Calculated properties

According to r²SCAN, CaPbHf2O6 (#44) has an energy of formation of -3.28 eV/atom. According to r²SCAN, zircon-type BiVO4 has an energy of formation of -2.15 eV/atom. At the PET-OMAD-S (machine-learned potential) level, SrAl2S4 (#97) shows an energy of formation of -1.46 eV/atom. According to LDA, YHBrI (P63mc) has an energy of formation of -1.86 eV/atom. According to SevenNet-l3i5 (machine-learned potential), PdInSb (#156) (remark: doubtful: it relaxed to a cell whose proportions differ from the given one's by over 8%) has an energy of formation of -0.26 eV/atom. According to AM05, CaRh2GaSi (#107) has an energy of formation of -0.85 eV/atom. At the GGA-PBEsol level, ordered Mg0.5Hg0.5Te (#122) shows an energy of formation of -0.47 eV/atom. At the HSE level, ordered Mg0.75Zn0.25Se (#8) shows an energy of formation of -1.27 eV/atom. According to SCAN, BeAg2GeS4 (#121) (remark: doubtful: it includes the strain energy of another functional's geometry) has an energy of formation of -0.50 eV/atom. At the SevenNet-0 (machine-learned potential) level, Pb2Ge2STe3 (R3m) shows an energy of formation of -0.26 eV/atom. According to r²SCAN, SrPb2O2Br2 (C2/m) (remark: doubtful: it includes the strain energy of another functional's geometry) has an energy of formation of -1.81 eV/atom. At the HSE level, Cr3WSb8 (#89) shows an energy of formation of 0.08 eV/atom. According to SevenNet-l3i5 (machine-learned potential), BaAuAs2 (#63) has an energy of formation of -0.68 eV/atom. At the SOGGA11 level, Ga4Al3P3Sb4 (#160) shows an energy of formation of -0.20 eV/atom. According to LDA, HfGa2Al (#139) has an energy of formation of -0.41 eV/atom. At the RPA@r²SCAN level, MgTlO6I (#149) shows an energy of formation of -1.09 eV/atom. At the PET-OMat-S (machine-learned potential) level, ordered NaZnGe0.5Sn0.5 (#187) shows an energy of formation of -0.07 eV/atom. At the PET-MAD-S 1.6 (machine-learned potential) level, KTaAs2 (#122) shows an energy of formation of -0.34 eV/atom. According to GGA-PBEsol, Mg3In2O6 (#160) has an energy of formation of -2.14 eV/atom. According to HSE, VW4 (#166) (remark: doubtful: it includes the strain energy of another functional's geometry) has an energy of formation of -0.09 eV/atom. At the r²SCAN level, Ti2MoS5Se (#8) (remark: doubtful: it includes the strain energy of another functional's geometry) shows an energy of formation of -1.15 eV/atom. At the SevenNet-0 (machine-learned potential) level, TiPtAu2 (#63) (remark: doubtful: it relaxed to a cell whose proportions differ from the given one's by over 8%) shows an energy of formation of -0.54 eV/atom. According to LDA, Hf3NbPd8 (#71) (remark: doubtful: it includes the strain energy of another functional's geometry) has an energy of formation of -0.72 eV/atom. At the r²SCAN+D3(BJ) level, ordered Cs0.25Rb0.5K0.25F (#44) shows an energy of formation of -2.83 eV/atom. According to r²SCAN, Y4ZnAl (#123) has an energy of formation of -0.27 eV/atom. According to SevenNet-l3i5 (machine-learned potential), NaRbK2OI2 (#107) has an energy of formation of -1.36 eV/atom. According to GGA-PBEsol, GeSi5 (#44) has an energy of formation of 0.00 eV/atom. According to LDA, B4N3P (#156) has an energy of formation of -0.88 eV/atom. According to PET-MAD-S 1.6 (machine-learned potential), BaSF (#12) has an energy of formation of -2.99 eV/atom. According to optB88-vdW, Sr2CAs2ClBr (#8) has an energy of formation of -1.13 eV/atom. At the rVV10 level, CsH2I (#59) shows an energy of formation of -0.92 eV/atom. According to vdW-DF3-opt2, Ti2ZrZn (P4mm) has an energy of formation of -0.12 eV/atom.